First-principles data

α-trisilicon tetranitride (P31c), Ce dopant on a Si site, 6c Wyckoff site, 4 N neighbors, mean distance 1.74 Å by HSE (remark: less sure for a partly filled d or f shell; the carriers may be the host's own; a charge may not be stable; the host's gap may be too narrow; not checked against measurements) → (+2/0) CTL above the VBM 0.98 eV, (+2/0) CTL below the CBM 5.15 eV
rock-salt PbSe (Fm-3m), interstitial F by r2SCAN+rVV10 with HSE06 band edges + a hydrogenic model with r2SCAN's band mass (remark: a lower state may be missing; spin-orbit coupling matters here, and is left out; this method missed its lab check) → (0/-1) CTL above the VBM 0.00 eV, (0/-1) CTL below the CBM 0.72 eV
ordered Mg₀.₇₅Cd₀.₂₅Te (P4̄3m), Re dopant on a Mg site, atomically ordered alloy by r2SCAN+rVV10 with HSE06 band edges (remark: spin-orbit coupling matters here, and is left out; less sure for a partly filled d or f shell; the host's gap may be too narrow) → (+2/+1) CTL above the VBM 0.62 eV, (+2/+1) CTL below the CBM 2.13 eV
hexagonal gallium mononitride, Mg dopant on a Ga site complexed with a F dopant on a N site, lowest formation energy configuration for each q by DD-r2SCAN (remark: not checked against measurements) → (+1/-1) CTL above the VBM 3.30 eV, pressure coefficient of the (+1/-1) transition level relative to the valence band maximum 0 meV/GPa, pressure coefficient of the energy separation from the (+1/-1) level up to the CBM 37 meV/GPa
Ge4Se3S (P-1), Pd on Ge's site, an ordered alloy, on the 2i site with 1 S + 2 Se neighbours at a mean 2.53 Å by r2SCAN+rVV10 with HSE06 band edges (remark: less sure for a partly filled d or f shell; a charge may not be stable) → (0/-1) CTL above the VBM 0.55 eV, (0/-1) CTL below the CBM 0.90 eV, (-1/-2) CTL above the VBM 0.69 eV, (-1/-2) CTL below the CBM 0.77 eV
wurtzite beryllium monoxide (P6₃mc), Ta interstitial by r2SCAN with HSE06 band edges (remark: a lower state may be missing; spin-orbit coupling matters here, and is left out; less sure for a partly filled d or f shell; a charge may not be stable; the host's gap may be too narrow; the guest may have taken a host atom's site) → (+1/0) CTL above the VBM 6.97 eV, (+1/0) CTL below the CBM 2.60 eV
zinc-blende aluminum monophosphide (F4̄3m), Pd interstitial by DD-RSH-CAM (remark: a lower state may be missing; less sure for a partly filled d or f shell; a charge may not be stable; this method missed its lab check) → (+2/+1) CTL above the VBM 0.10 eV, (+2/+1) CTL below the CBM 2.39 eV, (+1/0) CTL above the VBM 0.29 eV, (+1/0) CTL below the CBM 2.20 eV
zinc-blende SiGe (F-43m), Zn on Si's site, an ordered alloy, net spin 1 μB at charge -1 and 0 μB at charge -2 by HSE → (-1/-2) CTL above the VBM 0.39 eV, (-1/-2) CTL below the CBM 0.71 eV